Simulation summary

| Compound | Symmetry | System | Method | N–Be distance to the 3 nearest Be neighbors [Å] | Force constant k of the N–Be stretch (3 nearest Be atoms) [eV/Å²] | N–Be distance (4th nearest Be atom) [Å] | N–Be stretching force constant for the 4th nearest Be atom [eV/Å²] |
|---|---|---|---|---|---|---|---|
| wurtzite BeO | P63mc | N on O's site, charge -1 | r²SCAN | 1.59 | 12.6 | 1.60 | 11.7 |